DFT results

HSE06 on r2SCAN geometries predicts that the N primary knock-on atom (PKA) in Si3N4 (trisilicon tetranitride) (β-Si3N4 structure, off the threefold axes, bonded to 3 Si, 182-atom cell at 0 K, kicked along [0.21 -0.78 0.57 1], 27° from pointing at a bonded neighbour, on a line that passes 0.8 Å from the Si atom 1.5 Å ahead, one trajectory after a recoil of 24.8 eV) (remark: not checked against measurements) has a highest potential energy of any trajectory frame, referenced to the ideal crystal of 19.40 eV.

PBEsol on r2SCAN geometries gives the Si primary knock-on atom (PKA) in Si (elemental silicon) [Fd-3m, No. 227] (bonded to 4 Si, 144-atom cell at 0 K, kicked along [-1 0.03 0.54], 40° from pointing at a bonded neighbour, on a line that passes 1.1 Å from the Si atom 3.7 Å ahead, one trajectory after a recoil of 24.8 eV) (remark: not checked against measurements) a highest potential energy of any trajectory frame, referenced to the ideal crystal of 17.31 eV.

RPBE on r2SCAN geometries predicts that the N primary knock-on atom (PKA) in AlN (aluminium nitride) [P6_3mc, No. 186] (wurtzite structure, bonded to 4 Al, 192-atom cell at 0 K, kicked along [0.19 0.81 -1 0.17], 14° from pointing at a bonded neighbour, on a line that passes 0.4 Å from the Al atom 1.8 Å ahead, one trajectory after a recoil of 61.6 eV) (remark: not checked against measurements) has a highest potential energy of any trajectory frame, referenced to the ideal crystal of 42.96 eV.

r2SCAN molecular dynamics gives the Ge primary knock-on atom (PKA) in SiGe [F-43m, No. 216] (bonded to 4 Si, 144-atom cell at 0 K, kicked about 3° off [111], 68° from pointing at a bonded neighbour, on a line that passes 2.1 Å from the Si atom 4.1 Å ahead, one trajectory after a recoil of 13.1 eV) a potential energy increase ΔU with respect to the ideal lattice after 6.85 fs of 0.69 eV, a potential energy increase ΔU with respect to the ideal lattice after 8.8 fs of 1.00 eV, a potential energy increase ΔU with respect to the ideal lattice after 12.8 fs of 1.64 eV, a potential energy increase ΔU with respect to the ideal lattice after 19.03 fs of 2.53 eV, a potential energy increase ΔU with respect to the ideal lattice after 27.81 fs of 3.83 eV and a potential energy increase ΔU with respect to the ideal lattice after 39.89 fs of 5.96 eV.

PBEsol on r2SCAN geometries predicts that the Al primary knock-on atom (PKA) in Al2O3 (aluminum(III) oxide) (corundum structure, bonded to 6 O, 190-atom cell at 0 K, kicked about 3° off the line of one of its bonds, away from that neighbour, 14° from pointing at a bonded neighbour, 61° from the c axis, on a line that passes 0.5 Å from the O atom 1.9 Å ahead, one trajectory after a recoil of 29.7 eV) (remark: not checked against measurements) has a highest potential energy of any trajectory frame, referenced to the ideal crystal of 22.52 eV.

r2SCAN molecular dynamics predicts that the C primary knock-on atom (PKA) in SiC (carborundum) [F-43m, No. 216] (bonded to 4 Si, 184-atom cell at 0 K, kicked along [-0.08 -1 -0.75], 33° from pointing at a bonded neighbour, on a line that passes 0.5 Å from the C atom 3.0 Å ahead, one trajectory after a recoil of 29.7 eV) has a potential energy increase ΔU with respect to the ideal lattice after 2.58 fs of 4.56 eV, a potential energy increase ΔU with respect to the ideal lattice after 3.63 fs of 8.77 eV, a potential energy increase ΔU with respect to the ideal lattice after 4.73 fs of 12.13 eV, a potential energy increase ΔU with respect to the ideal lattice after 7.28 fs of 9.90 eV, a potential energy increase ΔU with respect to the ideal lattice after 10.84 fs of 11.60 eV and a potential energy increase ΔU with respect to the ideal lattice after 16.28 fs of 18.35 eV.